DFT results

In3NpBr6 in P21/c | r2SCAN+U | mean Bader basin volume (In) 32.8 Å³ | mean Bader basin volume (Np) 22.2 Å³ | mean Bader basin volume (Br) 40.8 Å³
CuAg6Au12 in #148 | r2SCAN | mean Bader basin volume (Cu) 12.6 Å³ | mean Bader basin volume (Ag) 15.9 Å³ | mean Bader basin volume (Au) 18.1 Å³